DFT results

formula	space group	system	theory	remark	result
IrO2	P42/mnm	Sb on Ir's site, rich limits set by the pure elements or spontaneous vacancies, ignoring other compounds	r2SCAN meta-GGA	not checked against measurements	solution energy (Ir-rich, Sb from bulk Sb) -1.35 eV; solution energy (O-rich, Sb from bulk Sb) -4.21 eV
orthorhombic rhodium monosilicide (RhSi)	Pnma	Cr substituting for Si (Cr_{Si}), chemical potentials bounded by the elemental phases or spontaneous vacancy formation, competing compounds not considered	RPBE on r2SCAN geometries	not checked against measurements	solution energy (Rh-rich, Cr from bulk Cr) 1.18 eV; solution energy (Si-rich, Cr from bulk Cr) 2.76 eV
Ru2Al3	I4/mmm	Li on Al's site, the lowest of the inequivalent sites	PBEsol on r2SCAN geometries	not checked against measurements	solution energy (against bulk Li and bulk Al) 1.52 eV
an extra Sn atom in amorphous Ti37Al27C36	-	relaxed from the largest voids, mean over sites	PBEsol on r2SCAN geometries	not checked against measurements; a learned potential made the glass; an estimate, as the glass settled further at some sites	solution energy (against bulk Sn) 1.24 eV
tetragonal dititanium nitride (Ti2N)	P42/mnm	Cd substituting for N (Cd_{N})	r2SCAN meta-GGA	not checked against measurements	solution energy (against bulk Cd and N2) 9.85 eV
tetragonal Ta4N5	I4/m	Ca substituting for Ta (Ca_{Ta}), chemical potentials bounded by the elemental phases or spontaneous vacancy formation, competing compounds not considered	optB86b-vdW on r2SCAN geometries	not checked against measurements	solution energy (Ta-rich, Ca from bulk Ca) 0.62 eV; solution energy (N-rich, Ca from bulk Ca) -1.93 eV
Ru interstitial in a-Ru80P20	-	seeded in the largest open-volume sites and relaxed, site-averaged	PBEsol on r2SCAN geometries	not checked against measurements; a learned potential made the glass	solution energy (against bulk Ru) 0.67 eV
cubic zirconium(III) nitride (ZrN)	Fm-3m	Re in an interstitial position (Re_{i})	RPBE on r2SCAN geometries	not checked against measurements	solution energy (against bulk Re) 9.68 eV
hexagonal molybdenum monocarbide (MoC)	P-6m2	Os substituting for Mo (Os_{Mo})	r2SCAN meta-GGA	not checked against measurements	solution energy (against bulk Os and bulk Mo) 0.82 eV
K interstitial in a-NbN	-	seeded in the largest open-volume sites and relaxed, site-averaged	r2SCAN meta-GGA	not checked against measurements; a learned potential made the glass; the glass settled further at some sites	solution energy (against bulk K) 2.17 eV
cubic zirconium(IV) carbide (ZrC)	Fm-3m	Si substituting for C (Si_{C}), chemical potentials bounded by the elemental phases or spontaneous vacancy formation, competing compounds not considered	r2SCAN meta-GGA	not checked against measurements	solution energy (Zr-rich, Si from bulk Si) 1.62 eV; solution energy (C-rich, Si from bulk Si) 2.77 eV
hexagonal tantalum disilicide (TaSi2)	P6222	Fe substituting for Si (Fe_{Si}), chemical potentials bounded by the elemental phases or spontaneous vacancy formation, competing compounds not considered	r2SCAN meta-GGA	not checked against measurements	solution energy (Ta-rich, Fe from bulk Fe) 0.45 eV; solution energy (Si-rich, Fe from bulk Fe) 1.14 eV
HfB2	P6/mmm	Cl trapped at a vacancy of Hf, Cl next to 4 B and 2 Hf, including the vacancy's formation, Cl taken from HCl with release of H2, removed Hf referred to the pure element	RPBE on rescaled r2SCAN geometries	not checked against measurements	solution energy (without zero-point energy) 10.11 eV; solution energy (with zero-point energy from r2SCAN) 10.12 eV
Au interstitial in a-HfSiO4	-	charge state +3, E_F at midgap, averaged over the lowest-energy site of each cell	r2SCAN meta-GGA	not checked against measurements; a learned potential made the glass	solution energy (against bulk Au) 5.85 eV; solution energy (against a free Au atom) 2.43 eV
cubic titanium(III) nitride (TiN)	Fm-3m	Os substituting for Ti (Os_{Ti}), chemical potentials bounded by the elemental phases or spontaneous vacancy formation, competing compounds not considered	r2SCAN meta-GGA	not checked against measurements	solution energy (Ti-rich, Os from bulk Os) 5.07 eV; solution energy (N-rich, Os from bulk Os) 2.85 eV
cubic cobalt disilicide (CoSi2)	Fm-3m	Hf substituting for Si (Hf_{Si})	optB86b-vdW on r2SCAN geometries	not checked against measurements	solution energy (against bulk Hf and bulk Si) 0.51 eV